The (101) facet of Co₂CuAl₃ (space group P4/mmm) (thickness t = 13.4 Å) was studied in r²SCAN (remark: doubtful: the cells may be in different spin or electronic states, so their differences needn't come from the stated change), where its surface energy equals 2.6 J/m2.
The (010) facet of InAl₂B₂As₅ (space group Cm) (thickness t = 3.8 Å) was studied in HISS (remark: doubtful: it includes the strain energy of another functional's geometry), where its surface energy equals 0.6 J/m2.
Within r²SCAN, the (010) facet of PtNiCu₂Al₆ (space group Cm) (thickness t = 4.1 Å) is found to have a surface energy of 1.5 J/m2.
The (001) surface of TaNbC2 (space group I41/amd) (8.9 Å film) was studied in r²SCAN, where its surface energy equals 1.6 J/m2.
Within LDA, the (110) facet of MgIrRhAl (space group F4̄3m) (thickness t = 4.3 Å) (remark: doubtful: it includes the strain energy of another functional's geometry) is found to have a surface energy of 2.2 J/m2.
The (010) facet of Hf₃Mo₂Pd (space group Cmmm) (thickness t = 20.6 Å) was studied in r²SCAN+SOC (remark: doubtful: it includes the strain energy of another functional's geometry), where its surface energy equals 2.6 J/m2.
The (112̄0) facet of In₂O₃ (space group R3̄) (thickness t = 11.1 Å) was studied in HSE, where its surface energy equals 1.2 J/m2.
Within HSE, the (100) surface of Pd8SbP2 (space group C2/m) (7.1 Å film) (remark: doubtful: it includes the strain energy of another functional's geometry) is found to have a surface energy of 1.1 J/m2.
The (0001) facet of V₃N₂ (space group R3̄c) (thickness t = 9.4 Å) was studied in OFR2 (remark: doubtful: it includes the strain energy of another functional's geometry), where its surface energy equals 2.9 J/m2.
Within optPBE-vdW, the (11-20) surface of YNi4GaAl2 (space group R-3m) (8.0 Å film) (remark: doubtful: it includes the strain energy of another functional's geometry) is found to have a surface energy of 1.6 J/m2.
Within HSE, the (101) facet of V₃Rh₂ (space group I4/mmm) (thickness t = 8.6 Å) (remark: doubtful: it includes the strain energy of another functional's geometry) is found to have a surface energy of 2.9 J/m2.
Within HSE, the (110) facet of ZrCuGa (space group F4̄3m) (thickness t = 12.5 Å) (remark: doubtful: it includes the strain energy of another functional's geometry) is found to have a surface energy of 2.1 J/m2.